{"formula": "bare W(110) slab", "case": "surface W atom (bonded to 10 W, and to C and Ru of the adsorbate; 0.1 Å above the adsorbate-free surface's top heavy atom) beside reacted tricarbonyl(1,3-cyclohexadiene)ruthenium (split into C8H8O2Ru (on W) and CO (on W)), θ = 0.88 nm⁻²", "xc": "RPBE ΔSCF on r2SCAN+rVV10 geometries", "remark": "its lab check passed, but had no case like this; other products may be lower", "core-level W 4f7/2 binding energy (from the Fermi level, calibrated to one measured line) [eV]": 31.38, "core-level W 4f7/2 binding-energy shift (relative to the substrate's own line) [eV]": -0.01}